Computed values

Formula & Symmetry & Method & Remark & Mixing energy relative to Ba$_3$FeTa$_2$O$_9$ and Ba$_3$FeNb$_2$O$_9$ in the P$\bar{3}$m1 structure [meV per atom] \\
\hline
Ba$_3$FeTaNbO$_9$ & P3m1 & AM05 & doubtful: it includes the strain energy of another functional's geometry & -31.40 \\